DFT results

Compound; Symmetry; System; Functional; Remark; Result
paratellurite (TeO₂); -; Re_{Te} center, 1 of 8 replaced; DFT-HSE06; doubtful: the result may have an error that comes from the set-up or the analysis; largest spin moment on one atom 1.708 μB
tetragonal Ni₃Pd₂Pt₂Fe₃; P4mm, #99; -; DFT-PBEsol; -; formation energy 0.0 eV/atom
CrPt2; Fmmm; neutral Cr-on-Pt antisite, 36-atom cell; DFT-r2SCAN; -; "density of states within about 0.4 eV of the Fermi level 0.647 states/eV per atom; spin polarisation near the Fermi level 2.41 %; net spin moment of the cell 3.079 μB; largest spin moment on one atom 3.239 μB"
Hf2Pd9Bi; P4/mmm; -; DFT-r2SCAN; -; density of states within about 0.4 eV of the Fermi level 0.317 states/eV per atom